First-principles data

GGA-PBEsol gives a (100) slab of silicon dioxide (SiO2) (P21, monoclinic) (thickness t = 4.4 Å) (remark: doubtful: it includes the strain energy of another functional's geometry) a surface energy of 0.6 J/m². Experimentally, SiO2 (phase not stated) has a mean surface energy of 0.287 J/m².
GGA-PBE predicts that the (10-10) surface of RuCo (P-3m1) (6.9 Å film) has a surface energy of 2.4 J/m².
GGA-PBEsol predicts that an ordered Ge0.5Sn0.5O2(010) slab (Cmmm, orthorhombic) (thickness t = 13.1 Å) has a surface energy of 1.1 J/m².
GGA-PBE predicts that an AlInO3(10-10) slab (P63/mmc, hexagonal) (thickness t = 11.4 Å) has a surface energy of 0.9 J/m².
AM05 predicts that the (11-20) surface of Cd4S3Te (R-3m) (3.9 Å film) (remark: doubtful: it includes the strain energy of another functional's geometry) has a surface energy of 0.4 J/m².
GGA-PBE predicts that an AlBN2(11-20) slab (P3m1, trigonal) (thickness t = 10.0 Å) (remark: doubtful: it includes the strain energy of another functional's geometry) has a surface energy of 0.9 J/m².
GGA-PBE gives the (110) surface of zinc-blende GaN (F-43m) (11.3 Å film) a surface energy of 1.7 J/m².
EAM (force field) predicts that a Mo5W2(0001) slab (R-3m, rhombohedral) (thickness t = 6.3 Å) has a surface energy of 2.7 J/m².
vdW-DF2 predicts that the (111) surface of NiSi2 (Fm-3m) (12.4 Å film) (remark: doubtful: it includes the strain energy of another functional's geometry) has a surface energy of 0.7 J/m².
GGA-PBE predicts that a fcc calcium metal(110) slab (thickness t = 13.5 Å) (remark: doubtful: it includes the strain energy of another functional's geometry) has a surface energy of 0.6 J/m².
GGA-PBE predicts that an AlCTaTi(11-20) slab (P63mc, hexagonal) (thickness t = 4.6 Å) has a surface energy of 2.6 J/m².
GGA-PBEsol predicts that the (0001) surface of beta-Si3N4 (P63/m) (5.9 Å film) has a surface energy of 2.9 J/m². In the lab, Si3N4 (phase not stated) shows a mean surface energy of 1.8 J/m² (clean powder).
r2SCAN meta-GGA gives a ReSTe(001) slab (F-43m, cubic) (thickness t = 5.0 Å) (remark: doubtful: it includes the strain energy of another functional's geometry) a surface energy of 0.6 J/m².
PET-MAD-S 1.6 (machine-learned potential) predicts that a HfN2W(11-20) slab (P-6m2, hexagonal) (thickness t = 8.8 Å) has a surface energy of 2.7 J/m².
GGA-PBEsol predicts that a rock-salt lead(II) selenide(001) slab (thickness t = 12.4 Å) (remark: doubtful: it includes the strain energy of another functional's geometry) has a surface energy of 0.2 J/m².
DFT-LDA predicts that the (010) surface of orthorhombic PtSi (Pnma) (3.6 Å film) (remark: doubtful: it includes the strain energy of another functional's geometry) has a surface energy of 1.6 J/m².
r2SCAN meta-GGA gives a (110) slab of gallium(III) phosphide (GaP) (thickness t = 5.8 Å) a surface energy of 1.0 J/m². Experiment gives the (110) surface of GaP (F-43m) a surface energy of 1.9 J/m² (zinc-blende, (110) face).
PET-OMat-S+D3(BJ) (machine-learned potential) gives an ordered ZnS0.5Se0.5(11-20) slab (P3m1, trigonal) (thickness t = 3.9 Å) a surface energy of 0.5 J/m².
SevenNet-l3i5 (machine-learned potential) predicts that a CdPbPt(100) slab (P4/nmm, tetragonal) (thickness t = 7.1 Å) has a surface energy of 0.5 J/m².
PBEsol+D3(BJ) gives an AgAuTe(100) slab (Cmcm, orthorhombic) (thickness t = 6.6 Å) (remark: doubtful: it includes the strain energy of another functional's geometry) a surface energy of 0.7 J/m².
DFT-LDA predicts that a (100) slab of silver(I) selenide (Ag2Se) (Cmcm, orthorhombic) (thickness t = 4.5 Å) has a surface energy of 0.5 J/m².
PET-MAD-S 1.6 (machine-learned potential) predicts that a (010) slab of lutetium sesquiselenide (Lu2Se3) (Immm, orthorhombic) (thickness t = 11.0 Å) has a surface energy of 0.5 J/m².
CHGNet 0.3.0 (machine-learned potential) predicts that a B2FeNi(110) slab (Amm2, orthorhombic) (thickness t = 4.1 Å) has a surface energy of 1.1 J/m².
GGA-PBEsol predicts that a BeGeP4SnZn(100) slab (I-4, tetragonal) (thickness t = 8.1 Å) has a surface energy of 1.0 J/m².
PW91 predicts that a tetragonal thallium monoselenide(101) slab (thickness t = 10.8 Å) (remark: doubtful: it includes the strain energy of another functional's geometry) has a surface energy of 0.3 J/m².
GGA-PBEsol gives the (11-20) surface of Hf2CN (R-3m) (6.4 Å film) a surface energy of 3.5 J/m².
r2SCAN meta-GGA gives the (001) surface of SrSi2 (P4332) (9.7 Å film) a surface energy of 0.9 J/m².
GGA-PBE predicts that a (11-20) slab of copper indium selenide (CuInSe2) (R3m, rhombohedral) (thickness t = 8.2 Å) has a surface energy of 0.3 J/m².
GGA-PBEsol predicts that an ordered In0.25Al0.75N(11-20) slab (P3m1, trigonal) (thickness t = 8.0 Å) has a surface energy of 1.8 J/m².
r2SCAN meta-GGA predicts that the (110) surface of chalcopyrite AgInSe2 (I-42d) (4.3 Å film) has a surface energy of 0.3 J/m².
DFT-LDA gives a monoclinic GaInO3(100) slab (thickness t = 6.3 Å) (remark: doubtful: it includes the strain energy of another functional's geometry) a surface energy of 0.7 J/m².
GGA-PBE predicts that an AgCuIn4(100) slab (I422, tetragonal) (thickness t = 6.8 Å) (remark: doubtful: it includes the strain energy of another functional's geometry) has a surface energy of 0.5 J/m².